First-principles data

Nb2Ti2CN3(110) surface (space group #123), 8.6 Å thick film by SOGGA (remark: doubtful: it includes the strain energy of another functional's geometry) => surface energy per unit area 1.67 J m-2
TaVN (space group P3m1), (11-20) surface, 6.0 Å film by PET-OMat-S (machine-learned potential) => surface energy per unit area 2.68 J m-2
Rb2CrCl4 (space group I4/mmm), (100) surface, 7.4 Å film by HSE06 (remark: doubtful: it includes the strain energy of another functional's geometry) => surface energy per unit area 0.14 J m-2
Cu13Ni2(100) surface (space group #2), 8.1 Å thick film by HISS (remark: doubtful: it includes the strain energy of another functional's geometry) => surface energy per unit area 1.68 J m-2
strontium orthosilicate(001) surface (space group #70), 6.4 Å thick film by r2SCAN+D4 (remark: doubtful: it includes the strain energy of another functional's geometry) => surface energy per unit area 0.89 J m-2
NiNb4As(101) surface (space group #124), 7.8 Å thick film by PBEsol => surface energy per unit area 2.28 J m-2
MgGa3 (space group Pm-3m), (111) surface, 11.9 Å film by LDA (remark: doubtful: it includes the strain energy of another functional's geometry) => surface energy per unit area 0.65 J m-2
CrV(111) surface (space group #227), 13.3 Å thick film by r2SCAN+rVV10 => surface energy per unit area 3.79 J m-2
CdCaCs2I6(10-10) surface (space group #164), 14.3 Å thick film by HSE06 => surface energy per unit area 0.05 J m-2
Nb2Ti3C4(001) surface (space group #12), 6.5 Å thick film by LDA (remark: doubtful: it includes the strain energy of another functional's geometry) => surface energy per unit area 2.90 J m-2
PtRh2Ru(100) surface (space group #119), 5.7 Å thick film by HSE06 (remark: doubtful: it includes the strain energy of another functional's geometry) => surface energy per unit area 2.73 J m-2
SnK2Br4(100) surface (space group #12), 12.4 Å thick film by r2SCAN+SOC (remark: doubtful: it includes the strain energy of another functional's geometry) => surface energy per unit area 0.11 J m-2
Ba4P2O(110) surface (space group #64), 16.2 Å thick film by PET-MAD-S 1.6 (machine-learned potential) => surface energy per unit area 0.62 J m-2
Hf2ZrC2N (space group P3m1), (11-20) surface, 6.5 Å film by r2SCAN+SOC (remark: doubtful: it includes the strain energy of another functional's geometry) => surface energy per unit area 3.44 J m-2
MnKSbI6(11-20) surface (space group #149), 7.6 Å thick film by PBEsol => surface energy per unit area 0.09 J m-2
MgTiIrAl (space group F-43m), (110) surface, 8.8 Å film by r2SCAN+SOC => surface energy per unit area 1.89 J m-2